Computed values

Within r2SCAN, the (21-33) twin boundary in hexagonal close-packed osmium is found to have a d$_{min}$(Os-Os) of 2.48 angstrom.